Simulation summary

Formula & Space group & System & Method & Remark & Result \\
\hline
gas-phase reaction between MoOF$_{4}$ and CH$_{3}$OH yielding the addition product Mo(CH$_{3}$O)(OH)F$_{4}$ & - & - & transition-state theory with Eckart tunneling on ωB97M-V//ωB97X-D3(BJ) (ωB97X-V for some structures) & not checked against measurements; may be far slower at low pressure & log₁₀ of the rate coefficient in cm³ molecule⁻¹ s⁻¹ at 100 °C in the high-pressure limit -26.1; log₁₀ of the rate coefficient in cm³ molecule⁻¹ s⁻¹ at 200 °C in the high-pressure limit -23.7; log₁₀ of the rate coefficient in cm³ molecule⁻¹ s⁻¹ at 300 °C in the high-pressure limit -22.1; log₁₀ of the rate coefficient in cm³ molecule⁻¹ s⁻¹ at 400 °C in the high-pressure limit -20.9 \\
3-hexyne adsorbed on 4H-SiC(0001), with one OH on each top Si atom & - & coverage 1.02 per nm², intact & r2SCAN+rVV10 & an idealized termination & nearest nonbonded approach of adsorbate C to surface H 2.46 Å \\
(101) surface of α-cristobalite (SiO$_{2}$) with 4.9 F nm⁻² & - & recoil ejection of O from the surface, T = 0 K, cell area A = 1.63 nm², E$_{recoil}$ = 11.92 eV, outward and ⊥ surface, O bound to 2 substrate Si atoms, height −1.42 Å relative to the topmost atom, single trajectory & r2SCAN molecular dynamics & - & potential energy change at 92.49 fs 9.55 eV; potential energy change at 128.42 fs 9.64 eV \\
an O vacancy near the interface of amorphous SiO2 on amorphous InGaZnO4 & - & 1.6 Å into the amorphous SiO2 from interface 1, at a site bonded to 2 Si + 1 Zn, Fermi level at the VBM of amorphous InGaZnO4, against O2 molecules & r2SCAN meta-GGA & one site in one model; not checked against measurements & formation energy (q = +2) 1.44 eV; formation energy (q = 0) 5.88 eV \\
interstitial H near the interface of nitrided SiO2 on 4H-SiC(11-20) & - & on the a-SiO$_{2}$ side, 1.5 Å from interface 2, bonds: 1 N at charge +1, 1 Si at charge -1 & HSE06 hybrid DFT & one site in one model; one charge is only metastable; the defect moves or rebonds away from this site; its depth differs with its charge; this method missed its lab check; includes rebonding & fixed-geometry 0 → +1 level above the valence-band edge of 4H-SiC 0.78 eV; relaxation energy after the vertical transition from charge 0 to +1 2.76 eV; 1D configuration coordinate offset ΔQ, charge states +1/0 2.7 amu^½ Å \\
reaction Ru(cymene)(chd)* → Ru(chd)* + cymene* on Ru(0001) precovered with 10.1 H per nm² & - & 1.59 nm² cell, chd: 1,3-cyclohexadiene, cymene: p-cymene & harmonic transition-state theory on RPBE//rev-vdW-DF2 & the search may have missed a lower arrangement of the layer; the path may rise further; only an estimate, as no saddle converged; may be too fast, as any rise to the separated fragments isn't counted; the reactant is unbound in this method, so this means little & base-10 logarithm of the forward reaction rate constant in s⁻¹ at 200 °C 3.1; base-10 logarithm of the forward reaction rate constant in s⁻¹ at 300 °C 4.8; base-10 logarithm of the forward reaction rate constant in s⁻¹ at 400 °C 6.0 \\
SiCl$_{2}$N(CH$_{3}$)$_{2}$_ads → SiClN(CH$_{3}$)$_{2}$_ads + Cl_ads on silicon-terminated CoSi$_{2}$(111) & - & - & harmonic transition-state theory on RPBE//rev-vdW-DF2 & - & base-10 logarithm of the forward reaction rate constant in s⁻¹ at 200 °C 7.2; base-10 logarithm of the forward reaction rate constant in s⁻¹ at 300 °C 8.3; base-10 logarithm of the forward reaction rate constant in s⁻¹ at 400 °C 9.0; log10 of the reverse rate coefficient in s⁻¹ per surface site at 300 °C, for unit coverages of the reacting species 10.5 \\
beryllium- and hafnium-codoped wurtzite AlN, with 16.7% and 16.7% of cation sites occupied, respectively & - & zero stress, one Al$_{32}$Be$_{8}$Hf$_{8}$N$_{48}$ SQS supercell, best unconstrained minimum-energy path found for switching 48 f.u. & GGA-PBEsol & not checked against measurements & barrier height for polarization switching 41.6 meV per formula unit \\
amorphous In-Ga-Zn-O (In:Ga:Zn = 4:2:3) & - & O atom (neighbours In at 2.05 Å (which has 4 O), In at 2.07 Å (6 O), In at 2.10 Å (5 O); 2.6 Å from the defect) at an O vacancy (charge 0; the missing O was bonded to 1 In, 1 Ga and 1 Zn; nearest metals Ga at 1.5 Å, Zn at 1.6 Å, In at 2.1 Å, In at 3.2 Å and In at 3.4 Å), broadening width 1 eV, energies corrected to reproduce the experimental peak in ZnO & r2SCAN with half a core hole & not checked against measurements; a learned potential made the glass & oxygen K-edge photoabsorption cross section at peak 1 of 4 1.01 Mb; O K-edge XAS peak cross-section (peak 2 of 4) 0.62 Mb; O K-edge XANES intensity at the top of peak 3 of 4 (as a cross section) 0.78 Mb; photoabsorption cross-section σ at O K-edge peak 4 of 4 0.46 Mb \\
Ta(CH$_{3}$O)$_{4}$ adspecies on the Al termination of Al$_{3}$Ta(110) & - & - & optB88-vdW//rev-vdW-DF2 & the same calculation in rev-vdW-DF2 missed its lab check & formation energy relative to Ta(s), CH$_{4}$(g), H$_{2}$O(g) and H$_{2}$(g) -1.65 eV \\
adsorbate-free Co (0001) facet & - & C atom (bonded to H, O and 2 C) of intact adsorbed iPrOH, adsorption density 1.19 nm⁻² & PBEsol ΔSCF on r2SCAN+rVV10 geometries & not checked against measurements & core-level C 1s binding-energy shift (relative to C bonded to H, O and 2 C in gaseous iPrOH, after adding the adsorbate-free surface's work function) -0.90 eV \\
dissociation of HCO* into CO* and H* on Si-terminated hexagonal MoSi$_{2}$(10$\bar{1}$1) & - & - & harmonic transition-state theory on rev-vdW-DF2 & this method missed its lab check on barriers; the saddle has no imaginary mode on a rigid slab; a much lower path may exist; the saddle is mainly another motion than the bond's breaking & base-10 logarithm of the forward reaction rate constant in s⁻¹ at 200 °C 1.1; base-10 logarithm of the forward reaction rate constant in s⁻¹ at 300 °C 3.3; base-10 logarithm of the forward reaction rate constant in s⁻¹ at 400 °C 4.9; log10 of the reverse rate coefficient in s⁻¹ per surface site at 300 °C, for unit coverages of the reacting species 0.8 \\
gaseous Ir(acac)(C4H6) & - & C4H6: butadiene, acac: acetylacetonato & PBE0-D3(BJ) & - & Ir-O bond length (central atom to ligand) 2.026 Å; min. d(Ir-C) (central atom–ligand) 2.072 Å; longest Ir-C bond length, centre to ligand 2.098 Å; central Ir atomic charge from intrinsic atomic orbitals 0.72 e; Bader partial charge on the Ir centre 0.79 e \\
ferroelectric Pca2_1 Hf$_{0.5}$Zr$_{0.5}$O$_{2}$(001) film sandwiched between Mo(110) electrodes under short-circuit conditions & - & 8 cation planes thick, ordered alloy, bcc Mo strained to fit the film, abrupt single-domain model, polarization counted from cubic fluorite, with Al in place of all the outermost cations and 1/2 O removed for each outermost cation at its top interface, at the bottom electrode & LDA on r2SCAN+rVV10 geometries & the same calculation in r2SCAN+rVV10 missed its lab check; includes any change in the interface's bonding & n-type SBH difference between polarization states (away from minus toward the electrode) 0.09 eV \\
InGaZnO$_{4}$ in the amorphous phase & - & O atom (bonded to 2 In and 2 Zn; to 2 In and 1 Zn without the defect; 3.00 Å from the defect) at interstitial H (charge -1; as H on metal; nearest metals In at 1.9 Å, Zn at 2.1 Å, Ga at 2.1 Å, Zn at 2.3 Å and In at 3.1 Å) & r2SCAN meta-GGA & not checked against measurements; a learned potential made the glass; usually not the lowest form at this charge; without the cell's charged background, about 0.2 eV higher per unit of positive charge; with the core hole its sign may differ & O 1s binding energy shift in the initial-state approximation, relative to the O mean in the pristine film -0.38 eV; initial-state O 1s core-level binding energy shift relative to the same atom in the defect-free structure -0.05 eV \\
C & Fd$\bar{3}$m, #227 & slip by 1/2[1$\bar{1}$0] on the (111) plane, shuffle-set slip, 10×10²⁰ valence-band holes per cubic centimeter & r2SCAN meta-GGA & not checked against measurements & γ$_{usf}$ with in-plane atomic positions held fixed and relaxation along the plane normal 8877 mJ/m²; normalized displacement at the GSFE curve maximum, with atoms relaxed only normal to the fault plane 0.5; theoretical shear strength from the maximum slope of the γ-surface slip path, with relaxation only perpendicular to the slip plane 132.35 GPa \\
freestanding rutile-type TiO$_{2}$ (P42/mnm) nanosheet with (100) faces and a thickness of 6 cation layers & - & both faces substituted, each with 3 × (NH instead of O) per 54 Å², 2×2 cell & r2SCAN+rVV10 & not checked against measurements; sensitive to the arrangement of H; the k-mesh can miss a band edge & ionization potential (IP) at the face with the higher vacuum level 6.15 eV; ionization energy of the surface with the lower vacuum level 6.12 eV; electron affinity (EA) at the higher-vacuum-level face 3.97 eV; EA (lower-vacuum-level face) 3.93 eV; calculated band gap E$_{g}$ (counting any surface states) 2.18 eV \\
6-layer stack of H-MoTe2 in AbA BcB AbA BcB AbA BcB stacking & - & site order: bottom to top, uppercase = anion & rev-vdW-DF2 & not checked against measurements & calculated band gap E$_{g}$ 0.81 eV \\
BaP$_{2}$Ru$_{2}$ & I4/mmm, #139 & relaxed using the r2SCAN functional & LAK & - & ballistic-limit conductance per cross-sectional area, current crossing the (001) plane 0.212 ×10¹⁵ S/m²; ballistic-limit conductance per cross-sectional area, current crossing the (100) plane 0.357 ×10¹⁵ S/m²; ballistic-limit conductance per cross-sectional area, current crossing the (110) plane 0.349 ×10¹⁵ S/m²; ballistic-limit conductance per cross-sectional area, current crossing the (101) plane 0.349 ×10¹⁵ S/m²; ballistic-limit conductance per cross-sectional area, current crossing the (111) plane 0.343 ×10¹⁵ S/m² \\
Rh$_{2}$Si(102) slab & Pnma, #62 & outer planes as cut: Rh/Si/Si2/Si at depths of 0.0/0.2/0.4/0.6 Å, axes: 5.5 × 3.9 × 7.4 Å & r2SCAN+rVV10//rev-vdW-DF2 & not checked against measurements & E$_{vac}$ − E$_{F}$ 4.94 eV \\
Rh$_{3}$Te$_{8}$ & R$\bar{3}$, #148 & relaxed using the r2SCAN functional & LAK + Boltzmann transport with a constant relaxation time & the same calculation in r2SCAN missed its lab check on Hall coefficients for a constant mean free path; without dispersion, so weakly bound layers or chains may lie too far apart; so anisotropic that a polycrystal's value can lie far from the mean & initial slope dρ_H/dB of the ordinary Hall resistivity for B ∥ a at 295 K (negative if electron-like) -11.7 ×10⁻¹⁰ m³/C; ordinary part of the weak-field Hall coefficient at 295 K for H//c (R$_{H}$ < 0 if electron-like) -15.3 ×10⁻¹⁰ m³/C; ordinary Hall effect (OHE) coefficient averaged over orientations at 295 K (weak field, negative for electrons) -12.9 ×10⁻¹⁰ m³/C \\
bare (110) face of tungsten & - & Mo(CO)6 adsorbed on a full inhibitor layer of aniline (bound by aniline → C6H6N* + ½ H2; 2.0 per nm²), less one molecule per cell,, in-plane cell area 1.48 nm² & transition-state theory on optB88-vdW//r2SCAN+rVV10 & not checked against measurements; the adsorbed molecule has taken so much charge that it has all but reacted; with estimated vibrations & Arrhenius activation energy of molecular desorption at 250 °C 4.61 eV; base-10 logarithm of the rate constant for desorption of the intact molecule in s⁻¹ at 150 °C -35.5; base-10 logarithm of the rate constant for desorption of the intact molecule in s⁻¹ at 250 °C -24.9; base-10 logarithm of the rate constant for desorption of the intact molecule in s⁻¹ at 350 °C -17.8 \\
model Ru native oxide: disordered RuO$_{2}$ overlayer on Ru(0001), 3.8 OH per nm² & - & acetic acid adsorbed, in-plane cell area 1.57 nm² & transition-state theory on r2SCAN+rVV10 & not checked against measurements; one patch of a glass that a learned potential made & Arrhenius activation energy of molecular desorption at 250 °C 1.42 eV; log10 of the frequency factor for molecular desorption in s⁻¹ at 250 °C 17.7; base-10 logarithm of the rate constant for desorption of the intact molecule in s⁻¹ at 150 °C 0.8; base-10 logarithm of the rate constant for desorption of the intact molecule in s⁻¹ at 250 °C 4.0; base-10 logarithm of the rate constant for desorption of the intact molecule in s⁻¹ at 350 °C 6.2; base-10 logarithm of the rate constant for desorption of the intact molecule in s⁻¹ at 450 °C 7.7 \\
wurtzite AlN & P63mc & W on Al's site, charge +1, 2 unpaired electrons & r2SCAN + T-matrix & not checked against measurements; the defect's scattering is probably a little low; a weak resonance can come from the cell's size; leaves out scattering by the defect's spin or reorientation & resonance frequency for phonon scattering 2.3 THz \\
the gas-phase ion-pair formation e⁻ + NH2OH → HONH⁺ + H⁻ + e⁻ & - & parent molecule: hydroxylamine & ωB97M-V//ωB97X-D3(BJ) & not checked against measurements & thermodynamic threshold energy at 0 K 12.27 eV \\
single gas-phase pair of neutral Ir and Pt atoms & - & lowest-lying state found, rV(r)/(Z_1Z_2) in atomic units & scalar-relativistic r2SCAN & not checked against measurements; lacks spin-orbit coupling, which matters here & screening function at an interatomic distance of 1.8 Å 3.97e-05; screening function at an interatomic distance of 2 Å -5.52e-05; screening function at an interatomic distance of 2.2 Å -9.54e-05 \\
first-order saddle point along the gas-phase oxidative-addition pathway from RuH$_{2}$(PF$_{3}$)$_{3}$ + H$_{2}$ to RuH$_{4}$(PF$_{3}$)$_{3}$ & - & singlet pathway, elementary step 2 of 2 & ωB97X-D3(BJ) & - & length of the hydrogen–hydrogen bond that breaks during the reaction 1.60 Å; H–H Mayer bond order (breaking bond) 0.12; r(Ru–H) for the shorter of the bonds formed in the reaction 1.61 Å; Mayer bond order of the shorter Ru-H bond formed in the reaction 0.80; internuclear distance R(Ru–H) for the longer bond formed on going from reactants to products 1.62 Å; Ru–H bond order (Mayer) for the longer of the bonds formed in the reaction 0.76 \\
gaseous MnF⁻ & - & sextet, anion of: manganese monofluoride & ωB97X-D3(BJ) & - & energy of zero-point vibrations 0.030 eV; vibrational frequency (harmonic) 484 cm^-1 \\
SbCl3 adsorbed on bare Cu(111) & - & coverage 1.14 per nm², intact & r2SCAN+rVV10 & at best metastable, as a reacted form is lower in r2SCAN+rVV10 & deformation energy of the surface 0.05 eV; distortion energy of the adsorbate, E$_{dist}$,ads 0.22 eV; adsorbate-slab interaction energy, excluding deformation energies -1.31 eV; non-local van der Waals contribution to the adsorption energy -0.51 eV; zero-point energy change upon adsorption (ΔZPE) 0.00 eV; maximum harmonic frequency of the adsorbate 308 cm^-1 \\
glassy phosphosilicate network of composition Si$_{32}$P$_{4}$O$_{74}$ with 0.125 P atoms per Si & - & reaction P=O + H2O → P(OH)-OH of one molecule with one P=O bond, representative site with d(P=O) = 1.45 Å, nearest-neighbour O at 1.45, 1.57, 1.57 and 1.58 Å from the attacked P, =O atom bound to 1 P & PBE0-D3(BJ) on r2SCAN+rVV10 geometries & barely checked against measurements; the glass is a bond-switching model; probably about 0.2 eV too low, to judge by coupled cluster on molecules & energy of the activated complex relative to the free gas and the bare glass 1.23 eV; E$_{a}$ (from the molecule's lowest state next to the bond) 1.63 eV \\
aqueous conversion of [Bi(HO2)(OH)(H2O)3]⁺ (roughly square pyramidal, singlet, ligand bound by 1 O, protonated at O) to [Bi(HO2)(OH)(H2O)2]⁺ (seesaw, singlet, ligand bound by 1 O, protonated at O) & - & balanced by liquid water; ligand, in any protonation state: peroxide & PBE0-D3(BJ)/SMD//B3LYP-D4 with no outer waters & not checked against measurements & standard Gibbs energy change (ΔG°, 25 °C) -8.0 kJ/mol \\
gas-phase reaction ZrCl3(dmae) → ZrCl3 + dmae & - & dmae: 2-dimethylaminoethoxo & CCSD(T)//PBE0-D3(BJ) & not checked against measurements & bond dissociation energy at 298 K (as an enthalpy) 563.0 kJ/mol \\